Simulation summary

Hg2SnGeSb3P (P1) / PET-MAD-S 1.6 (machine-learned potential) (remark: without LO-TO splitting) / highest-frequency Γ mode without LO–TO splitting 322 1/cm
Co3Ni7 (C2/m, #12) / PET-OMat-S (machine-learned potential) (remark: without LO-TO splitting) / highest-frequency Γ mode without LO–TO splitting 275 1/cm
Pb2BeCd3Se6 (P3m1, #156) / PET-MAD-S 1.6 (machine-learned potential) (remark: without LO-TO splitting) / highest-frequency Γ mode without LO–TO splitting 469 1/cm
LiRu3C (Pm-3m) / SevenNet-l3i5 (machine-learned potential) (remark: without LO-TO splitting) / highest-frequency Γ mode without LO–TO splitting 572 1/cm
YZn2Ga (Cmcm, #63) / PET-OMAD-S (machine-learned potential) (remark: without LO-TO splitting) / highest-frequency Γ mode without LO–TO splitting 219 1/cm
TiFe2In (P4/mmm) / MACE-MPA-0 (machine-learned potential) (remark: without LO-TO splitting) / highest-frequency Γ mode without LO–TO splitting 259 1/cm
KS3 (C2, #5) / MACE-MPA-0+D3(BJ) (machine-learned potential) (remark: without LO-TO splitting) / highest-frequency Γ mode without LO–TO splitting 466 1/cm
carbon diselenide (P42/mnm, #136), P = 4.5 GPa / r2SCAN+rVV10 (remark: without LO-TO splitting) / highest-frequency Γ mode without LO–TO splitting 1301 1/cm
Cd6TeS5 (P31m, #157) / PET-OMat-S+D3(BJ) (machine-learned potential) (remark: without LO-TO splitting) / highest-frequency Γ mode without LO–TO splitting 290 1/cm
MnWP2 (P63/mmc, #194) / DFT (PBEsol) (remark: without LO-TO splitting) / highest-frequency Γ mode without LO–TO splitting 420 1/cm
SiSn (P63mc, #186), +1% isotropic strain within the (0001) plane / r2SCAN meta-GGA (remark: without LO-TO splitting) / highest-frequency Γ mode without LO–TO splitting 345 1/cm
W2Co4CuNi (P4/nmm, #129) / MACE-MPA-0 (machine-learned potential) (remark: without LO-TO splitting) / highest-frequency Γ mode without LO–TO splitting 249 1/cm
Ta8Cr (I4/mmm) / r2SCAN meta-GGA (remark: without LO-TO splitting) / highest-frequency Γ mode without LO–TO splitting 203 1/cm
Ca2SnN2 (C2/m, #12) / PET-OMat-S (machine-learned potential) (remark: without LO-TO splitting) / highest-frequency Γ mode without LO–TO splitting 478 1/cm
HfTaGe (I4/mmm, #139) / HSE12s (remark: without LO-TO splitting) / highest-frequency Γ mode without LO–TO splitting 241 1/cm
Hf5Sc2N3 (R-3m, #166) / PET-MAD-S 1.6 (machine-learned potential) (remark: without LO-TO splitting) / highest-frequency Γ mode without LO–TO splitting 493 1/cm
LiLuRhSb (F-43m, #216) / SevenNet-0 (machine-learned potential) (remark: without LO-TO splitting) / highest-frequency Γ mode without LO–TO splitting 342 1/cm
europium polonide (Fm-3m, #225) / DFT (PBEsol) (remark: without LO-TO splitting) / highest-frequency Γ mode without LO–TO splitting 105 1/cm
Co5GaAs (P4/mmm, #123) / PET-OMat-S (machine-learned potential) (remark: without LO-TO splitting) / highest-frequency Γ mode without LO–TO splitting 295 1/cm
MgYAu2 (Amm2, #38) / WC (remark: doubtful: it relaxed to a cell whose proportions differ from the given one's by over 8%; without LO-TO splitting) / highest-frequency Γ mode without LO–TO splitting 213 1/cm
MgZn2SeTe2 (P3m1, #156) / r2SCAN meta-GGA (remark: without LO-TO splitting) / highest-frequency Γ mode without LO–TO splitting 313 1/cm
GeHBr3 (P63) / r2SCAN+D3(BJ) (remark: without LO-TO splitting) / highest-frequency Γ mode without LO–TO splitting 2203 1/cm
AgNi3In (P-1, #2) / PET-OMat-S (machine-learned potential) (remark: without LO-TO splitting) / highest-frequency Γ mode without LO–TO splitting 315 1/cm
CaZnO2 (Pmmn, #59) / MACE-MPA-0 (machine-learned potential) (remark: without LO-TO splitting) / highest-frequency Γ mode without LO–TO splitting 476 1/cm